Computed values

We ran HSE06 hybrid DFT on LaBiIn<sub>2</sub>O<sub>6</sub> (space group Pmn2<sub>1</sub>) (biaxially strained by -0.5% in the (010) plane) and found that its optical absorption threshold at 10 per micron is 4.576 eV, its optical reflectivity at a wavelength of 589 nm is 15.88 %, its refractive index at a wavelength of 589 nm is 2.325, its extinction coefficient at 589 nm is 0.000, its refractive index at a wavelength of 193 nm is 2.605 and its extinction coefficient at 193 nm is 1.294.
We ran TPSS on CsCl-type SrTe (space group Pm-3m) (at 3 GPa) and found that its optical absorption threshold at 10 per micron is 1.780 eV, its optical reflectivity at a wavelength of 589 nm is 29.50 %, its refractive index at a wavelength of 589 nm is 3.218, its extinction coefficient at 589 nm is 0.683, its refractive index at a wavelength of 193 nm is 1.782 and its extinction coefficient at 193 nm is 2.247. In experiments on SrTe (Fm-3m) at ambient pressure, the refractive index is 2.408 (at 589 nm).